Computed values

Formula	Space group	Case	Method	Remark	Result
Au3Cd2	I4/mmm	on the lattice of Au3Ag2	DFT (LDA)	-	density of states within about 0.2 eV of the Fermi level 0.293 states/eV per atom
ScMgPd6	P4/mmm	-	DFT-PBEsol	-	calculated band gap 0.0 eV
Hg2Zn3S2Te3	Imm2	-	DFT-HSE06	-	mean electron mass 0.09 m_e
copper carbodiimide (CuCN2)	Cmcm	-	BLYP	doubtful: it includes the strain energy of another functional's geometry	energy of formation 0.4 eV/atom